{"formula": "Cd2TiSnO6", "sg": "R3", "xc": "DFT-PBEsol", "me* [mₑ]": 0.32}
{"formula": "Ti2CoCuSb2", "sg": "R3m", "xc": "DFT-PBEsol", "elastic modulus C44 [GPa]": 58.84}
{"formula": "In4AlGaAs6", "sg": "C222", "xc": "DFT (LDA)", "remark": "doubtful: it includes the strain energy of another functional's geometry", "ΔEf [eV per atom]": -0.26}
{"formula": "rock salt indium monoselenide", "sg": "Fm-3m", "xc": "DFT-PBEsol", "volume per atom [Å3/atom]": 24.6}
{"formula": "Sn3Ge4Si5", "sg": "P3m1", "case": "As substituting for Ge (site 4 of 4), 1 in 12", "xc": "DFT (LDA)", "cell parameter a [Å]": 4.052, "lattice parameter c [Å]": 20.06, "average of the 4 shortest interatomic distances from the doping site [Å]": 2.481, "volumetric strain based on volume per atom [%]": 0.174}
{"formula": "NbSnS2Se2", "sg": "P2/m", "case": "P substituting for S, 1 in 8", "xc": "PBE+D3(BJ)", "substitution energy [eV]": 1.61}
{"formula": "LaY3O6", "sg": "P3m1", "xc": "DFT-PBEsol", "calculated widest DOS gap near the Fermi level EF [eV]": 3.986, "calculated gap between the highest occupied and lowest unoccupied levels [eV]": 3.986}
{"formula": "KCrP2S7", "sg": "C2", "case": "neutral S interstitial, 33-atom cell, from the pure elements", "xc": "r2SCAN+rVV10", "remark": "doubtful: it includes the strain energy of another functional's geometry", "formation enthalpy [eV]": 0.52}